Calculated properties

With r2SCAN, we obtain for MgAu6Zn6 (space group P6/mmm, no. 191) a mean interband ε2 from 800 to 2500 nm of 53. Calculations on Ca2Ir5InSi2 (space group P4/mbm) with r2SCAN yield an interband ε2 (3 eV) of 11 and an interband ε2 (5 eV) of 8.0. Calculations on Hf2ZrTiN (space group P4/mmm, no. 123) with r2SCAN yield an interband ε2 (3 eV) of 15 and an interband ε2 (5 eV) of 8.4. With r2SCAN, we obtain for VCoNiZn (space group P4mm, no. 99) a mean Bader basin volume (V) of 9.6 Å³, a mean Bader basin volume (Co) of 12.9 Å³, a mean Bader basin volume (Ni) of 13.1 Å³ and a mean Bader basin volume (Zn) of 11.8 Å³.